Calculated properties

| crystal | space group | case | functional | net μ<sub>spin</sub> per cell [μB] | maximum local spin moment [μB] |
|---|---|---|---|---|---|
| CsAgZrF<sub>6</sub> | P312 | point defect F<sub>i</sub><sup>0</sup>, 27-atom cell | TASK | 1 | 0.587 |